compound, space group, case, method, remark, result
Ta2V3W, R-3m, "neutral Ta vacancy (Vac_Ta), 24-atom host supercell, chemical potentials taken from the elemental phases", r2SCAN, -, E_form 6.97 eV
Mg3Pt2Zr, Pmc21, -, r2SCAN, -, atomic volume 18.7 Å³ per atom
Cl2I2K2Mg, I4/mmm, "neutral Mg vacancy (V_Mg), 35-atom host supercell, chemical potentials taken from the elemental phases", HSE06, doubtful: it includes the strain energy of another functional's geometry, E_form 6.28 eV
AlIn4P4Sb, Imm2, "neutral interstitial Li (Li_i), calculated in a cell of 30 atoms", HSE06, -, computed largest energy gap near the Fermi level 1.046 eV; computed occupied-unoccupied gap 0.000 eV